Computed values

Crystal, Case, Theory, Remark, Reaction energy for uptake of the ligand [eV]
pristine MgO(100) surface, "reaction MgCl2(THF)* + THF(g) → MgCl2(THF)2* at a top Mg atom (originally bonded to 5 O), periodic surface cell, 1.41 nm² in area", ωB97M-V//r2SCAN+rVV10, not checked against measurements; a state may be metastable, -0.46
ZnF₂(101) surface, "reaction ZnCl* + F* + SiCl4(g) → ZnCl2* + SiFCl3(g) at a top Zn atom (originally bonded to 5 F), periodic surface cell, 1.32 nm² in area", HSE06-D3(BJ)//r2SCAN+rVV10, not checked against measurements; a state may be metastable, -0.82
"Y₂O₃(111) (bixbyite, Ia-3, fluorinated surface, 3.1 F/nm²)", "reaction Y* + F* + SiH4(g) → YH* + SiH3F(g) at a top Y atom (originally bonded to 3 O and 3 F), periodic surface cell, 1.94 nm² in area", RPBE//r2SCAN+rVV10, not checked against measurements, 1.21
fluorinated α-phase Al₂O₃(0001) with 10.2 F per square nanometre, "reaction AlI* + F* + HI(g) → AlI2* + HF(g) at a top Al atom (originally bonded to 3 F and 3 O), with surface reconstruction, 1.37 nm² surface cell", ωB97M-V//r2SCAN+rVV10, "not checked against measurements; a state may be metastable; the surface has many rebuilt forms, and lower ones may exist", 0.63
F-terminated m-ZrO₂(1̄11) (18.0 F nm⁻²), "reaction Zr* + F* + HI(g) → ZrI* + HF(g) at a top Zr atom (originally bonded to 6 F; already out on the surface, 6.4 Å from its lattice site), with surface reconstruction, 1.33 nm² surface cell", ωB97M-V//r2SCAN+rVV10, "not checked against measurements; the surface has many rebuilt forms, and lower ones may exist; the surface is metastable, as it has a lower form", 0.36
LaCl₃(101̄0) surface, "reaction La(HCOO)2* + Cl* + HCOOH(g) → La(HCOO)3* + HCl(g) at a top La atom (originally bonded to 8 Cl), periodic surface cell, 1.96 nm² in area", ωB97M-V//r2SCAN+rVV10, not checked against measurements, -0.07
HfF₄(1̄11) surface, "reaction Hf* + F* + SiCl4(g) → HfCl* + SiFCl3(g) at a top Hf atom (originally bonded to 6 F), periodic surface cell, 1.78 nm² in area", HSE06-D3(BJ)//r2SCAN+rVV10, not checked against measurements, -0.30
CuBr(110) surface, "reaction Cu* + NH3(g) → Cu(NH3)* at a top Cu atom (originally bonded to 3 Br), periodic surface cell, 1.78 nm² in area", ωB97M-V//r2SCAN+rVV10, "not checked against measurements; the whole slab distorted, so it may not be the real surface", -0.87
BaF₂(111) surface, "reaction BaH* + F* + H2(g) → BaH2* + HF(g) at a top Ba atom (originally bonded to 7 F), periodic surface cell, 1.48 nm² in area", r2SCAN+rVV10, not checked against measurements, 2.52
CdF2(111), "reaction Cd* + F* + HI(g) → CdI* + HF(g) at a top Cd atom (originally bonded to 7 F), 1.50 nm² cell", rev-vdW-DF2//r2SCAN+rVV10, not checked against measurements, -1.18
HfF₄(100) + 1 HfF₄ unit, "reaction Hf(OCH3)2* + F* + Si(CH3)3(OCH3)(g) → Hf(OCH3)3* + SiF(CH3)3(g) at the added Hf atom (originally bonded to 6 F), periodic surface cell, 1.52 nm² in area", rev-vdW-DF2//r2SCAN+rVV10, not checked against measurements, -0.49
α-AlF3(11-20), "reaction Al* + TMEDA(g) → Al(TMEDA)* (TMEDA = tetramethylethylenediamine) at a top Al atom (originally bonded to 5 F), 1.39 nm² cell", rev-vdW-DF2//r2SCAN+rVV10, not checked against measurements, -2.68
SnF4(001), "reaction Sn* + CH3CN(g) → Sn(CH3CN)* at a top Sn atom (originally bonded to 6 F), 1.65 nm² cell", ωB97M-V//r2SCAN+rVV10, not checked against measurements, -0.97
GaF₃(011̄2) + 1 GaF₃ unit, "reaction Ga(NMe2)* + F* + Ga(NMe2)3(g) → Ga(NMe2)2* + GaF(NMe2)2(g) at the added Ga atom (originally bonded to 6 F), periodic surface cell, 2.01 nm² in area", RPBE//r2SCAN+rVV10, not checked against measurements; a state may be metastable, -0.56
β-ZrF₄ (1̄11) surface, "reaction ZrBr3* + F* + HBr(g) → ZrBr4* + HF(g) at a top Zr atom (originally bonded to 6 F), periodic surface cell, 1.80 nm² in area", HSE06-D3(BJ)//r2SCAN+rVV10, not checked against measurements; a state may be metastable, 0.75
MnCl2(10-14), "reaction Mn* + Cl* + H2O(g) → Mn(OH)* + HCl(g) at a top Mn atom (originally bonded to 5 Cl), 1.58 nm² cell", RPBE//r2SCAN+rVV10, not checked against measurements, 0.34